Calculated properties

* trigonal In5AlP4As2 [P3m1]: PET-OMat-S (machine-learned potential) shear modulus (Hill average) 30.40 GPa, Young's modulus (Hill average) 77.50 GPa, elastic constant C11 102.5 GPa, elastic constant C12 37.19 GPa, elastic constant C13 30.39 GPa, elastic constant C33 115.4 GPa
* tetragonal CaMgRh2N2 [P4/mmm]: DFT-HSE06 density of states within about 0.2 eV of the Fermi level 0.332 states/eV per atom, elastic constant C11 150.7 GPa, elastic constant C12 27.90 GPa, elastic constant C13 73.99 GPa, elastic constant C33 709.8 GPa, elastic constant C44 38.13 GPa
* tetragonal Cu4TiS4 [I-42m]: HISS calculated band gap 2.76 eV
* tetragonal SrAgSCl [P4/nmm]: DFT-r2SCAN calculated smallest direct gap 1.670 eV
* rhombohedral Y2In2GaN5 [R-3m]: DFT-PBEsol elastic constant C13 97.12 GPa, elastic constant C33 323.1 GPa, elastic constant C44 71.16 GPa, Poisson's ratio (Hill average) 0.325, longitudinal speed of sound in a polycrystal 6.142 km/s, transverse speed of sound in a polycrystal 3.129 km/s
* tetragonal Al2NP [P-4m2]: r2SCAN+D3(BJ) calculated smallest direct gap 2.156 eV
* NaGaH4 [F-43m]: PBEsol+D3(BJ) hole mass (harmonic mean over directions) 0.651 m_e
* orthorhombic MoCu5 [Cmmm]: AM05 density of states within about 0.2 eV of the Fermi level 0.531 states/eV per atom